Computed values

TiVC (space group I4₁md, #109) / r2SCAN meta-GGA / density of states within about 0.4 eV of the Fermi level: 0.655 states/eV per atom
Al2CoCu2 (space group Fmmm) / r2SCAN meta-GGA / density of states within about 0.4 eV of the Fermi level: 0.269 states/eV per atom / spin polarisation near the Fermi level: 18.87 % / largest spin moment on one atom: 0.784 μB
HfTiNi4 (space group F-43m) / HSE06 hybrid DFT / density of states within about 0.4 eV of the Fermi level: 0.615 states/eV per atom
Ta₂Ru₃IrAl₂ (space group P4mm, #99), neutral tantalum antisite on the aluminum site (Ta(Al)) (next to 8 Ru), cell size N_atoms = 32 / HSE06 hybrid DFT / density of states within about 0.4 eV of the Fermi level: 0.452 states/eV per atom
Zr₂MnZn (space group P4/mmm, #123), neutral zirconium antisite on the zinc site (Zr(Zn)), cell size N_atoms = 32 / r²SCAN-L / density of states within about 0.4 eV of the Fermi level: 0.948 states/eV per atom
Ta₂WTiC₄ (space group Cmmm, #65), neutral vacant carbon site (Va(C)) (next to 2 Ta, 2 Ti and 2 W), cell size N_atoms = 32 / GGA-PBEsol / density of states within about 0.4 eV of the Fermi level: 0.329 states/eV per atom
MgLa₂Pd₂ (space group P4/mbm, #127), neutral oxygen at an interstitial site (Oᵢ), cell size N_atoms = 30 / GGA-PBEsol / density of states within about 0.4 eV of the Fermi level: 0.660 states/eV per atom
SrPdIn (space group P31m), neutral Sr vacancy, 27-atom cell / r2SCAN meta-GGA / density of states within about 0.4 eV of the Fermi level: 0.513 states/eV per atom
SnSi₇C₂Ge₆ (space group Imm2, #44), neutral vacant silicon site (Va(Si)) (next to 2 C and 2 Ge), cell size N_atoms = 32 / HSE06 hybrid DFT / density of states within about 0.4 eV of the Fermi level: 0.193 states/eV per atom
Sr₂AgCu₃P₄ (space group P-4m2, #115), neutral vacant copper site (Va(Cu)) (5-fold site), cell size N_atoms = 30 / DFT-LDA / density of states within about 0.4 eV of the Fermi level: 0.371 states/eV per atom
ScTiNi₄AlGa (space group Imm2, #44) / HSE06 hybrid DFT / density of states within about 0.4 eV of the Fermi level: 0.525 states/eV per atom
WPtAl (space group I-4m2, #119), neutral carbon at an interstitial site (Cᵢ), cell size N_atoms = 24 / mBEEF / density of states within about 0.4 eV of the Fermi level: 0.497 states/eV per atom
VAlFe2 (space group F222) / r2SCAN meta-GGA (remark: doubtful) / density of states within about 0.4 eV of the Fermi level: 0.626 states/eV per atom / spin polarisation near the Fermi level: -39.96 % / largest spin moment on one atom: 2.173 μB / energy of mixing from VAl3 and VFe3 in the I4/mmm structure: 22.33 meV/atom
La₅Pb₃Sb (space group P6₃/mcm, #193), neutral vacant lead site (Va(Pb)), cell size N_atoms = 36 / HSE03 / density of states within about 0.4 eV of the Fermi level: 0.710 states/eV per atom
NbW3S4Te4 (space group Pm) / rVV10 / density of states within about 0.4 eV of the Fermi level: 0.437 states/eV per atom
W₂TiMoSi₄ (space group Pmm2, #25), substitutional indium on the silicon site (In(Si)) (next to 4 Mo, 6 Si and 2 W), substitution level 1/16 / rev-vdW-DF2 / density of states within about 0.4 eV of the Fermi level: 0.522 states/eV per atom
Y₂Hf₄C₃N₃ (space group P2/m, #10) / r2SCAN meta-GGA / density of states within about 0.4 eV of the Fermi level: 0.149 states/eV per atom
CuGeAsTe (space group R3m, #160), neutral vacant germanium site (Va(Ge)), cell size N_atoms = 28 / GGA-PBEsol / density of states within about 0.4 eV of the Fermi level: 0.359 states/eV per atom
D024 TiPt₃, substitutional lead on the platinum site (Pb(Pt)) (site 1 of 2), substitution level 1/24 / HSE06 hybrid DFT / density of states within about 0.4 eV of the Fermi level: 0.360 states/eV per atom
Zr₃Ni₄Ge₄ (space group Immm, #71) / SG4 / density of states within about 0.4 eV of the Fermi level: 0.441 states/eV per atom
Ag₇Cu₂ (space group C2/m, #12) / BEEF-vdW / density of states within about 0.4 eV of the Fermi level: 0.276 states/eV per atom
ScNi₂Cu₄ (space group I4/mmm, #139) / DFT-LDA / density of states within about 0.4 eV of the Fermi level: 0.675 states/eV per atom
Ti3Pt3Ge2Si (space group P-62m) / DFT-LDA (remark: doubtful: the average over energy may be far from the value at the Fermi level itself, and can even change the other way) / density of states within about 0.4 eV of the Fermi level: 0.681 states/eV per atom
Ti₄InN₂S (space group P-6m2, #187) / r²SCAN+rVV10 / density of states within about 0.4 eV of the Fermi level: 0.479 states/eV per atom